Simulation summary

compound & functional & remark & result \\
\hline
Fdd2 Y3Ge5(010) on R-3 SbI3(01-12) & r2SCAN+rVV10 & this method failed a lab check: work of separation & work of separation W$_{sep}$ 1.12 J/m^2 \\
P-3m1 Ag2F(01-11) on P63/mmc Ti2AlN(0001) & r2SCAN+rVV10 & - & work of separation W$_{sep}$ 3.89 J/m^2; shortest interatomic distance across the interface 2.05 angstrom; interfacial contact potential -0.157 eV \\
film of hexagonal NiSb(10$\bar{1}$1) on orthorhombic TiGe$_{2}$(111) & r2SCAN+rVV10 & - & work of separation W$_{sep}$ 2.19 J/m^2; shortest interatomic distance across the interface 2.28 angstrom; interfacial contact potential 0.00426 eV \\
film of tetragonal Cs$_{2}$HgO$_{2}$(001) on hexagonal MoSe$_{2}$(0001) & r2SCAN+rVV10 & - & work of separation W$_{sep}$ 0.239 J/m^2; shortest interatomic distance across the interface 3.67 angstrom; interfacial dipole shift -1.57 eV \\
film of B2 ErMg(100) on tetragonal Ba$_{2}$OTe(001) & r2SCAN+rVV10 & this method failed a lab check: work of separation & work of separation W$_{sep}$ 0.624 J/m^2 \\
I4/mmm In(110) on Fm-3m Co2MnSi(111), fit 4 & r2SCAN+rVV10 & - & work of separation W$_{sep}$ 3.02 J/m^2; shortest interatomic distance across the interface 2.49 angstrom; interfacial contact potential 0.243 eV \\
film of cubic LaTe(100) on hexagonal Mg(0001) & r2SCAN+rVV10 & - & work of separation W$_{sep}$ 0.803 J/m^2; shortest interatomic distance across the interface 2.99 angstrom; interfacial contact potential -1.10 eV \\
film of fcc Pt(100) on tetragonal Zr$_{3}$Si(100) & r2SCAN+rVV10 & - & work of separation W$_{sep}$ 5.65 J/m^2; shortest interatomic distance across the interface 2.40 angstrom; interfacial contact potential 2.27 eV \\
film of orthorhombic BaZnOS(010) on tetragonal CuInS$_{2}$(101) & r2SCAN+rVV10 & - & work of separation W$_{sep}$ 0.774 J/m^2; shortest interatomic distance across the interface 2.56 angstrom; interfacial dipole shift -1.15 eV \\
film of cubic BP(110) on orthorhombic Ba$_{3}$P$_{4}$(100) & r2SCAN+rVV10 & - & work of separation W$_{sep}$ 1.11 J/m^2; shortest interatomic distance across the interface 2.00 angstrom; interfacial dipole shift 2.26 eV \\
Fm-3m BaSe(100) on Pmc21 AlGaN2(100) [wurtzite (11-20)], fit 2 & r2SCAN+rVV10 & - & work of separation W$_{sep}$ 0.642 J/m^2; shortest interatomic distance across the interface 2.60 angstrom; interfacial dipole shift -1.43 eV \\
film of α-Ti$_{3}$SiC$_{2}$(0001) on tetragonal TiSb$_{2}$(112) & r2SCAN+rVV10 & - & work of separation W$_{sep}$ 3.37 J/m^2; shortest interatomic distance across the interface 2.72 angstrom; interfacial contact potential 0.134 eV \\
film of β′-NbRu(110) on monoclinic Cu$_{2}$GeSe$_{3}$(010) & r2SCAN+rVV10 & this method failed a lab check: work of separation & work of separation W$_{sep}$ 2.88 J/m^2 \\
Pm-3m TaIr3(100) on Fm-3m TaN(100) & r2SCAN+rVV10 & - & work of separation W$_{sep}$ 4.34 J/m^2; shortest interatomic distance across the interface 2.40 angstrom; interfacial contact potential 1.95 eV \\
I-42d MgSiAs2(100) on P63/mmc MoTe2(0001) & r2SCAN+rVV10 & - & work of separation W$_{sep}$ 0.385 J/m^2; shortest interatomic distance across the interface 3.05 angstrom; interfacial dipole shift 0.173 eV \\
film of hexagonal SrPd$_{5}$(0001) on monoclinic Al$_{2}$Ge$_{2}$O$_{7}$(11$\bar{1}$) & r2SCAN+rVV10 & this method failed a lab check: work of separation & work of separation W$_{sep}$ 1.39 J/m^2 \\
film of tetragonal TiAl(101) on cubic NiAl(110) & r2SCAN+rVV10 & - & work of separation W$_{sep}$ 3.28 J/m^2; shortest interatomic distance across the interface 2.36 angstrom; interfacial contact potential -0.542 eV \\
film of tetragonal SrS$_{2}$(100) on orthorhombic K$_{2}$S$_{3}$(110) & r2SCAN+rVV10 & - & work of separation W$_{sep}$ 0.585 J/m^2; shortest interatomic distance across the interface 2.96 angstrom; interfacial dipole shift 1.02 eV \\
film of cubic TaC(100) on cubic BaO(100) & r2SCAN+rVV10 & this method failed a lab check: work of separation & work of separation W$_{sep}$ 0.855 J/m^2 \\
Fm-3m Al(100) on P213 FeSi(100) & r2SCAN+rVV10 & this method failed a lab check: work of separation & work of separation W$_{sep}$ 3.32 J/m^2 \\
film of rhombohedral MoB$_{2}$(10$\bar{1}$4) on cubic TiN(100) & r2SCAN+rVV10 & - & work of separation W$_{sep}$ 2.43 J/m^2; shortest interatomic distance across the interface 2.23 angstrom; interfacial contact potential 2.03 eV \\
film of TiSi$_{2}$(111) [Fddd] on tetragonal Y$_{2}$BiO$_{2}$(101), lattice match 3 & r2SCAN+rVV10 & - & work of separation W$_{sep}$ 1.23 J/m^2; shortest interatomic distance across the interface 1.71 angstrom; interfacial contact potential 2.40 eV \\
film of hexagonal Ru(0001) on hexagonal Ti$_{2}$GaC(0001) & r2SCAN+rVV10 & - & work of separation W$_{sep}$ 5.59 J/m^2; shortest interatomic distance across the interface 2.49 angstrom; interfacial contact potential 0.364 eV \\
film of monoclinic ZrS$_{3}$(001) on trigonal ZrS$_{2}$(0001) & r2SCAN+rVV10 & - & work of separation W$_{sep}$ 0.256 J/m^2; shortest interatomic distance across the interface 3.38 angstrom; interfacial dipole shift -0.103 eV \\
film of CsCl-type TlCl(110) on tetragonal HgCdTe$_{2}$(100) [zincblende (110)] & r2SCAN+rVV10 & - & work of separation W$_{sep}$ 0.302 J/m^2; shortest interatomic distance across the interface 2.61 angstrom; interfacial dipole shift -0.415 eV \\
P63/mmc Ru2B3(10-12) on Pmc21 AlGaN2(010) [wurtzite (10-10)] & r2SCAN+rVV10 & this method failed a lab check: work of separation & work of separation W$_{sep}$ 2.74 J/m^2 \\
film of palmierite-type Ba$_{3}$V$_{2}$O$_{8}$(01$\bar{1}$5) on cubic CuI(110) & r2SCAN+rVV10 & - & work of separation W$_{sep}$ 0.465 J/m^2; shortest interatomic distance across the interface 1.89 angstrom; interfacial dipole shift -0.645 eV \\
film of rhombohedral YOF(0001) on cubic ZnS(111)A & r2SCAN+rVV10 & - & work of separation W$_{sep}$ 0.699 J/m^2; shortest interatomic distance across the interface 2.16 angstrom; interfacial dipole shift -0.337 eV \\
film of bcc Na(110) on rhombohedral GeSb$_{2}$Te$_{4}$(0001) & r2SCAN+rVV10 & this method failed a lab check: work of separation & work of separation W$_{sep}$ 0.689 J/m^2 \\
film of cubic Tm$_{2}$O$_{3}$(110) on cubic BeSe(110) & r2SCAN+rVV10 & - & work of separation W$_{sep}$ 1.92 J/m^2; shortest interatomic distance across the interface 1.54 angstrom; interfacial dipole shift -3.15 eV \\
Pnma YCuS2(100) on P63mc ZnS(10-10) & r2SCAN+rVV10 & - & work of separation W$_{sep}$ 0.594 J/m^2; shortest interatomic distance across the interface 2.33 angstrom; interfacial dipole shift -0.0275 eV \\
Pm-3m Ca3SnO(110) on Pm-3m LaAlO3(110) & r2SCAN+rVV10 & - & work of separation W$_{sep}$ 0.841 J/m^2; shortest interatomic distance across the interface 2.27 angstrom; interfacial dipole shift -0.619 eV \\